DFT results

formula, system, theory, remark, ¹⁷O quadrupolar coupling constant C_Q [MHz]
amorphous InGaZnO4 of low density (5.24 g/cm³), "O atom (bonded to 1 In, 1 Ga and 1 Zn; 3.91 Å from the defect) at interstitial H (charge +1; as a hydroxyl; nearest metals In at 2.6 Å, Zn at 2.7 Å, Zn at 2.7 Å, Zn at 2.7 Å and Ga at 3.3 Å)", LAK on r2SCAN geometries, such values missed their lab check; a learned potential made the glass, 3.35